defect chalcopyrite CdGa₂S₄, element: Cd by r2SCAN, harmonic => one-dimensional root-mean-square displacement of cadmium at 298 K from r2SCAN 0.122 Å